DFT results

r2SCAN predicts that Li2MnH4 (Cmmm) has an average energy required to remove all H2 of 1.03 eV per molecule and a relative mass loss Δm/m_0 on full H2 removal of 5.53 %. r2SCAN+rVV10 gives rhombohedral Na3(BH4)2 (R-3m) an average energy required to remove all H2 of 1.13 eV per molecule. r2SCAN predicts that monoclinic sodium aluminum hexahydride (P21/c) (species: H2) has an average energy required to remove all H2 of 0.88 eV per molecule and a relative mass loss Δm/m_0 on full H2 removal of 5.93 %. r2SCAN gives tetragonal K2MgH4 (I4/mmm) an average energy required to remove all H2 of 1.23 eV per molecule and a relative mass loss Δm/m_0 on full H2 removal of 3.78 %. r2SCAN predicts that KGaH4 (Pnma) has an average energy required to remove all H2 of 0.57 eV per molecule and a relative mass loss Δm/m_0 on full H2 removal of 3.57 %. r2SCAN gives rhombohedral lithium aluminum hexahydride (R-3) an average energy required to remove all H2 of 0.96 eV per molecule and a relative mass loss Δm/m_0 on full H2 removal of 11.23 %. r2SCAN+rVV10 gives tetragonal Na3BeH5 (I4/mcm) an average energy required to remove all H2 of 1.16 eV per molecule. r2SCAN gives tetragonal K4Mg3H10 (I4/mmm) an average energy required to remove all H2 of 1.21 eV per molecule and a relative mass loss Δm/m_0 on full H2 removal of 4.21 %. r2SCAN predicts that cubic Li2B12H12 (Fm-3) has an average energy required to remove all H2 of 1.10 eV per molecule and a relative mass loss Δm/m_0 on full H2 removal of 7.77 %. r2SCAN gives cubic Sr2FeH6 (Fm-3m) an average energy required to remove all H2 of 1.74 eV per molecule and a relative mass loss Δm/m_0 on full H2 removal of 2.55 %.